Sc6BS5 (C2/m, monoclinic) | DFT-r2SCAN | B-site Vzz -0.04 ×10²¹ V/m²
BaZnSbF (P4/nmm, tetragonal) | DFT-r2SCAN | Sb 5p orbital occupancy per atom 4.7 | mean energy of the filled antimony 5p states measured from the Fermi level -2.27 eV | F 2p orbital occupancy per atom 5.7 | mean energy of the filled fluorine 2p states measured from the Fermi level -6.01 eV
K3Ce2ScSe6 (C2/m) | r²SCAN+rVV10 | Se 4p orbital occupancy per atom 4.9 | occupied Se 4p band center relative to the valence band maximum -2.79 eV
Cd4Al6O12S (I-43m, cubic) | GW (G0W0@r²SCAN) | calculated Eg 5.41 eV
SiO2 (C2/m, monoclinic) | DFT-r2SCAN | Si 3p orbital occupancy per atom 0.9 | occupied Si 3p band center relative to the valence band maximum -4.58 eV | O 2p orbital occupancy per atom 5.2 | occupied O 2p band center relative to the valence band maximum -2.69 eV
Ti6VIn (R-3m, rhombohedral) | DFT-r2SCAN | V-site Vzz 1.18 ×10²¹ V/m² | (Vxx − Vyy)/Vzz at the V site 0.00 | size of the V NMR quadrupolar coupling CQ 1.49 MHz | highest V NQR frequency 0.319 MHz | In-site Vzz 0.44 ×10²¹ V/m² | (Vxx − Vyy)/Vzz at the In site 0.00
Ti4CP2 (Pbam, orthorhombic) | DFT-r2SCAN | imaginary dielectric function ε2 (interband only) at 3 eV 12 | imaginary dielectric function ε2 (interband only) at 5 eV 10
Ca3Mn4Ge4 (I-43m) | DFT-r2SCAN | cell volume per atom 20.9 Å³ per atom
Ca3GeS4 (Pmm2) | DFT-r2SCAN | average QTAIM atomic volume of Ca 13.2 Å³ | average QTAIM atomic volume of Ge 18.6 Å³ | average QTAIM atomic volume of S 30.8 Å³
MoNi6Zn (Pmm2, orthorhombic) | DFT-r2SCAN | Mo 4d orbital occupancy per atom 5.4 | mean energy of the filled molybdenum 4d states measured from the Fermi level -3.46 eV | Ni 3d orbital occupancy per atom 8.9 | mean energy of the filled nickel 3d states measured from the Fermi level -2.07 eV | Zn 3d orbital occupancy per atom 10 | mean energy of the filled zinc 3d states measured from the Fermi level -7.32 eV
CrB-type LaGa | DFT-r2SCAN | magnetisation μ0M 0.018 T | Fermi-level spin polarization 42 %
Ba4PdPt3 (Pmm2, orthorhombic) | DFT-r2SCAN | stiffness coefficient c44 21.5 GPa | stiffness coefficient c55 16.8 GPa | stiffness coefficient c66 19.4 GPa